Simulation summary

With AM05, we obtain for rhombohedral Al2In3P2Sb3 (R3m) (-1.5% biaxial strain in the (0001) plane) a calculated band gap of 0.00 eV. With HISS, we obtain for Cu2In (Cmcm) (remark: without LO-TO splitting) a top optical phonon of 204 cm-1. Calculations on tetragonal AlNi2Mg (P4/mmm) (+0.75% uniaxial strain along [110]) with r2SCAN yield a lowest optical phonon at the zone centre (negative if imaginary) of 173.2 cm⁻¹. With HSE06, we obtain for rhombohedral Hg7S4Se3 (R3m) a calculated band gap of 0.00 eV. With MACE-MPA-0 (machine-learned potential), we obtain for Mg2Pb4S3Se3 (Cm) (remark: without LO-TO splitting) a top optical phonon of 277 cm-1. With r2SCAN, we obtain for rhombohedral ordered SrS0.5Se0.5 (R3m) a lattice constant a of 4.274 Å, a lattice constant c of 22.35 Å, a density of 4.033 g/cm³ and a mean distance to the nearest neighbour of 3.058 Å. With HSE06, we obtain for monoclinic stannic oxide (P21/c) (remark: doubtful: two programs disagree under PBEsol) a lattice constant c of 9.041 Å. Calculations on rhombohedral InPd2 (R3m) with PBEsol yield a volume of 16.7 Å³/atom.